compound & space group & system & theory & remark & result \\
\hline
Mo substituting for Al at the Σ3 (111)[1-10] symmetric tilt grain boundary in CsCl-type NiAl & - & 7.04 solute atoms per nm² & r2SCAN + Landauer transport & this method missed its lab check on pure metals' clean boundaries; may not be converged & change in specific resistance relative to the clean grain boundary 0.804 fΩ m²; resistance–area product (RA) 1.50 fΩ m²; mean electron reflectivity 61.8 %; G/A (Landauer) 0.4114 ×10¹⁵ S/m² \\
amorphous In-Zn-O with In:Zn = 1:2 & - & Zn atom (bonded to 3 O and 1 H; to 4 O without the defect; 1.73 Å from the defect) at an O vacancy with one H 3.9 Å away (charge -1; as H on metal; the missing O was bonded to 1 In and 3 Zn; the metals nearest to the vacant site are In at 1.7 Å, Zn at 1.8 Å, In at 2.4 Å, In at 2.5 Å and Zn at 3.2 Å) & HSE06 on r2SCAN geometries & such values missed their lab check; a learned potential made the glass; it may ionize in a larger cell; metals trap two of the electrons, and in HSE06 such forms are almost never as stable as charge +1; includes a lasting rearrangement of the glass & ⁶⁷Zn quadrupolar coupling constant C_Q 19.6 MHz \\
bare rutile SnO2(110) & - & ordered monolayer of the phosphonic acid C12H11O3P (R-PO(OH)2 → RPO3H* + H*, R = biphenyl-4-yl, H* on a surface anion), 2.33 molecules per nm², 1 per cell & rev-vdW-DF2 & this kind of calculation missed its lab check; sensitive to the slab's thickness; such changes were mostly too negative; protons moved, so the layer isn't quite the equation's product; may be far off, as the layer closes the slab's gap & change in work function after coating, taken as the vacuum-level step with band bending neglected -0.97 eV \\
TiSi$_{2}$ & #63 & migration of the Al interstitial, axes a < c < b & r2SCAN & not checked against measurements & barrier to migration parallel to the (010) plane 1.14 eV; 3D migration barrier 2.11 eV; dissolution energy of Al at the rate-limiting saddle point (reference: bulk aluminum) 5.36 eV \\
HfZrO4 & Pc & F on O's site next to N on O's site, polar orthorhombic phase, Hf and Zr in alternate (001) planes, charge +1, spin 1/2, on the O site with 1 Hf and 2 Zr at a mean 2.11 Å and the O site with 2 Hf and 1 Zr at a mean 2.11 Å, about C1 symmetry, nucleus: Hf with 5 O at 2.04 to 2.20 Å, 1 N at 2.17 Å and 1 F at 2.31 Å, 2.17 Å from the atom with the most spin & PBEsol on HSE06 geometries & this charge is never the stable one; the isotropic part lacks core polarization & A$_{iso}$(¹⁷⁷Hf) -14.0 MHz; axial part (A∥ − A$_{iso}$)/2 of the ¹⁷⁷Hf hyperfine tensor -0.58 MHz \\
O vacancy in TiN(001)/a-Al$_{2}$O$_{3}$/TiN(001) & - & in a-Al$_{2}$O$_{3}$, 5.4 Å from the outermost atomic plane of the electrode at interface 1, coordinated by 3 Al, 8.6×10¹³ cm⁻² & r2SCAN & one site in one model; includes a wider rearrangement of the stack; a lone defect's would differ; not checked against measurements & electrode scavenging energy for this O, substituting an interior N that is pushed to or towards the interface, negative if favorable 4.91 eV \\
3C-SiC (F-43m) with V on 3.12% of the C sites (1.5×10²¹ cm⁻³) & - & periodic array of neutral dopants, at the undoped r2SCAN lattice, site symmetry 3m, no spin-orbit coupling & LAK on r2SCAN geometries & not checked against measurements; the valence band edge is ill-defined & computed centre of the lowest majority-spin V d defect level in the gap relative to the valence-band edge 0.45 eV; computed bottom of the lowest majority-spin V d level in the gap (above the valence band edge) 0.27 eV; computed upper edge of the lowest majority-spin V d gap state, relative to the VBM 0.59 eV; percentage occupation of the lowest majority-spin V d-derived level in the band gap 100 %; share on V of the lowest majority-spin V d level in the gap 46 % \\
Zn at an W site in a-Ru$_{46}$W$_{28}$N$_{26}$ & - & mean value over the sites sampled & r2SCAN & not checked against measurements; a learned potential made the glass; only 1 site gave a value; sites were chosen for an easy hop of the host's atom & defect-pair binding energy with a neighbouring V_W (positive: attractive, negative: repulsive) -0.85 eV; difference in vacancy-mediated diffusion activation energy from W self-diffusion, taken as barrier difference less vacancy binding energy -0.25 eV \\
monoclinic HfO$_{2}$ & #14 & substitutional S on the O site adjacent to substitutional W on the Hf site, charge 0, spin 1, on the O site with 3 Hf at a mean 2.08 Å, about C1 symmetry, nucleus: Hf with 7 O at 2.04 to 2.23 Å, 3.49 Å from the atom with the most spin & HSE06 & - & integrated spin magnetization in the atom's Voronoi volume 0.003 electrons; atomic d spin population ρ$_{d}$ (PAW sphere) 0.002 electrons \\
reaction Rh(EtCp)(cod)* → Rh(cyclo[C(CHCH3)CHCHCHCH])(cod)* + H* on Rh(100) & - & cod: 1,5-cyclooctadiene & RPBE//rev-vdW-DF2 & - & E$_{TS}$ − E(gas-phase reactant) 0.47 eV \\
gaseous Nb(OH)2 & - & name: dihydroxoniobium & binary-encounter-Bethe (BEB) theory on G0W0 levels//ωB97X-D3(BJ) & not checked against measurements & 8 eV total electron ionisation (EI) cross-section 0.260 Å²; 10 eV total electron ionisation (EI) cross-section 1.05 Å²; 12 eV total electron ionisation (EI) cross-section 1.78 Å²; 15 eV total electron ionisation (EI) cross-section 3.25 Å²; 20 eV total electron ionisation (EI) cross-section 5.36 Å²; 30 eV total electron ionisation (EI) cross-section 7.94 Å² \\
adsorbate-free Co(0001) surface & - & ordered monolayer of the alkyne C8H6 (R-C≡CH → RCC* + ½ H2, R = phenyl), grafting density 3.81 molecules/nm², 2 per simulation cell & rev-vdW-DF2 & this kind of calculation missed its lab check; such tilts were far too large & average chain tilt angle with respect to the surface normal 27 ° \\
SiC & #186 & cleavage on the (10-14) plane, 4H polytype, cleaved between atomic layers 0.16 Å apart, giving one Si-terminated and one C-terminated surface & r2SCAN+rVV10 on r2SCAN geometries & not checked against measurements & σ$_{max}$ of the rigid traction–separation curve (estimated at the r²SCAN peak position) 75.4 GPa \\
SiO2 on Si0.75Ge0.25(001) strained to Si & - & Si dangling bond (backed by two Si and one Ge, a centre of the Pb family) with added O near the interface, 0.9 Å into the Si0.75Ge0.25 from interface 1 & HISS & one site in one model; a lower structure may be missing; the passivant also bonds to other atoms; includes a wider rearrangement of the stack; its rebonding leaves an atom further out short of a bond; the same calculation in HSE06 missed its lab check & ε(+1/0) − E$_{VBM}$, Si$_{0.75}$Ge$_{0.25}$ 0.16 eV \\
gas-phase ligand exchange between MoO$_{2}$Br$_{2}$ and In(CH$_{3}$)$_{3}$ to form MoO$_{2}$(CH$_{3}$)Br and In(CH$_{3}$)$_{2}$Br & - & - & PBE0-D3(BJ)//ωB97X-D3(BJ) & not checked against measurements & enthalpy change from reactants to products at 298 K -53.4 kJ mol⁻¹ \\
β-Ga$_{2}$O$_{3}$ & #12 & substitutional Fe on the Ga site adjacent to substitutional Sn on the Ga site, charge +1, spin 5/2, on the Ga site with 6 O at a mean 2.00 Å and the Ga site with 6 O at a mean 2.00 Å, about C1 symmetry, nucleus: Sn with 6 O at 2.01 to 2.10 Å, part of the defect, 3.19 Å from the atom with the most spin & DD-PBE0 on HSE06 geometries & - & integrated spin magnetization in the atom's Voronoi volume 0.000 electrons \\
a stack of MoS2, WS2 and WS2 (bottom to top) in AbA BcB CaC stacking & - & sites lettered from the bottom, anions in capitals, strained to a common lattice & optB86b-vdW & not checked against measurements; this method probably binds layers somewhat too strongly & interlayer binding energy E$_{b}$ per interface 24.98 meV/Å² \\
reaction Ir(EtCp)(cod)* → Ir(cyclo[C(CHCH3)CHCHCHCH])(cod)* + H* on Ir(211) precovered with 7.7 CO per nm² & - & 1.82 nm² cell, cod: 1,5-cyclooctadiene & RPBE//rev-vdW-DF2 & any barrier to entering the layer is left out & E$_{TS}$ − E(gas-phase reactant) 1.94 eV \\
added Ni atom in a-HfAl$_{2}$O$_{5}$ & - & q = -1 e, Fermi level in mid-gap, arithmetic mean over the global-minimum sites of the cells & HSE06 on r2SCAN geometries & not checked against measurements; a learned potential made the glass; the glass settled further in some cells & solution energy (atomic Ni reference) -0.15 eV \\
bare (10-10)-oriented AlN substrate & - & etch step *Al + *NH2 + HBr(g) → *Al-Br + NH3(g) (HBr turning NH2 into NH3; once the site has reacted with 2 HBr), 0.93 nm² supercell & HSE06-D3(BJ)//r2SCAN+rVV10 & not checked against measurements; other bonds change too & reaction energy from separated reactants to separated products at the most favorable site found 0.46 eV \\
the aqueous cleavage of the Si-Ge bond of Si(GeH3)2(OH)-GeH3 (a cluster model of SiGe) by F⁻ with NH4⁺ & - & 3 further explicit waters, etchant at 1 mol/L, its parts already together, associative path & ωB97M-V/C-PCM//B3LYP-D4 & this method missed its lab check; the vibrations don't confirm a saddle & Gibbs free energy of the first transition state (Si-F bond formation) relative to the separated reactants at 25 °C 46.3 kJ mol⁻¹ \\
InGaZnO4 & P2/m & Rh on Ga's site, Ga and Zn ordered in rows, charge -1, spin 1/2, about Cs symmetry, nucleus: Rh with 5 O at 2.07 to 2.25 Å, part of the defect and with the most spin & HSE06 & transition-metal guests' couplings missed their lab check; the orbital term is left out, and may be large & ¹⁰³Rh isotropic hyperfine parameter a 6.95 MHz; anisotropic ¹⁰³Rh hyperfine constant b (A∥ = a + 2b) -22.0 MHz \\
transition state in the aqueous cleavage of the Si-Si bond of Si(SiH3)3-SiH3 (a cluster model of silicon) by HF2⁻ with NH4⁺ & - & 3 further explicit waters, etchant at 1 mol/L, its parts already together, direct path with no adduct; at this point: Si-F forms, Si-Si breaks and H transfer & ωB97M-V/SMD//B3LYP-D4 & - & Si–Si(leaving group) Wiberg bond index 0.18; partial charge on the central Si from IAO population analysis 0.43 e; IAO charge on the leaving Si -0.10 e; Wiberg index for the partially formed Si-F bond 0.49 \\
Ge & - & substitutional Al dopant adjacent to a substitutional N dopant, at the measured lattice, charge -1, spin 1/2, about Cs symmetry, nucleus: N with 1 Al at 1.90 Å and 2 Ge at 1.94 to 1.95 Å, part of the defect, 2.87 Å from the atom with the most spin & PBEsol on HSE06 geometries & this charge is never the stable one & isotropic ¹⁴N hfcc 44.9 MHz; dipolar hyperfine coupling T of ¹⁴N (A∥ = A$_{iso}$ + 2T) 3.82 MHz; integrated spin magnetization in the atom's Voronoi volume 0.107 electrons \\
the aqueous cleavage of the Si-O bond of SiF3-OSiH3 (a cluster model of SiO2) by acid hydrolysis with H3O⁺ & - & no further explicit waters, etchant at 1 mol/L, associative path & ωB97M-V/SMD//B3LYP-D4 & this method missed its lab check; with so few waters the separated reactants lie too high, so the etchant seems too reactive & electronic energy of the first transition structure (Si–O formation accompanied by H transfer) measured from the reactants at infinite separation 69.2 kJ mol⁻¹; electronic energy ΔE of the addition intermediate referenced to the free reactants 21.4 kJ mol⁻¹; ΔE(TS2, Si–O cleavage + H transfer) vs. separated reactants 70.8 kJ mol⁻¹; relative electronic energy of the product complex (separated reactants set to zero) 19.6 kJ mol⁻¹ \\
CH$_{3}$CH(CH$_{3}$)OH* → CH$_{3}$CH(CH$_{2}$)OH* + H* on Mo(110) precovered with 1.7 C$_{6}$H$_{6}$/nm² & - & 1.75 nm² surface supercell & RPBE//rev-vdW-DF2 & any barrier to entering the layer is left out & E$_{TS}$ − E(gas-phase reactant) 1.44 eV \\
individual Ti atom on an uncovered TaC(100) substrate & - & - & transition-state theory on rev-vdW-DF2 with r2SCAN+rVV10's prefactor & the same calculation in r2SCAN+rVV10 missed its lab check on barriers; functionals disagree on its spin & rate constant k$_{hop}$(25 °C) per path, easiest direction 4.9e+09 s⁻¹; rate constant k$_{hop}$(100 °C) per path, easiest direction 1.6e+10 s⁻¹; rate constant k$_{hop}$(250 °C) per path, easiest direction 6.3e+10 s⁻¹ \\
initially bare bixbyite Y2O3(111), after adsorbing 1.5 HBr per nm² & - & 1.94 nm² cell & HSE06//r2SCAN+rVV10 & - & valence band edge of the top half of the slab, referenced to the vacuum level -6.99 eV; CBM of the slab's upper half vs. vacuum -1.64 eV \\
Si(110), with one H on each top Si atom, then modified (added HF: 3.2 per nm²) & - & recoil ejection of SiF3 from the surface, kick along the outward normal to the group SiF3 as a whole, which has 1 Si-Si bond to the surface and whose Si lies 0.97 Å below the highest atom, 1.25 nm² cell at 0 K & r2SCAN & on a coarse k-mesh that may miss the band edges & computed band-gap energy of the slab before the impulse is applied 2.14 eV \\
amorphous Ga-Zn-O with Ga:Zn = 5:1 & - & O atom (bonded to 3 Ga; 2.66 Å from the defect) at an O vacancy with one H 2.4 Å away (charge -1; as H on metal; the missing O was bonded to 3 Ga; the metals nearest to the vacant site are Ga at 1.5 Å, Ga at 1.7 Å, Ga at 2.1 Å, Ga at 3.1 Å and Zn at 3.4 Å) & r2SCAN & such values missed their lab check; a learned potential made the glass; metals trap two of the electrons & ¹⁷O quadrupolar coupling constant C_Q 5.58 MHz; electric field gradient asymmetry parameter 0.56 \\
reaction NH$_{3}$* + Cl* → NH$_{2}$* + HCl* on the Si/Ti-terminated Ti$_{5}$Si$_{3}$(0001) surface & - & - & RPBE//rev-vdW-DF2 & not checked against measurements; the program warned about an electronic state & energy change of the surface reaction, each species adsorbed on its own 2.03 eV \\
amorphous Ga-Zn-O with Ga:Zn = 1:2 & - & O atom (bonded to 2 Ga and 1 Zn; to 2 Ga and 2 Zn without the defect; 3.25 Å from the defect) at an O vacancy (charge +2; the missing O was bonded to 1 Ga and 2 Zn; nearest metals Zn at 1.9 Å, Ga at 2.2 Å, Zn at 2.6 Å, Ga at 3.2 Å and Ga at 3.9 Å) & LAK on r2SCAN geometries & such values missed their lab check; a learned potential made the glass; includes a lasting rearrangement of the glass & ¹⁷O quadrupolar coupling constant C_Q 5.24 MHz \\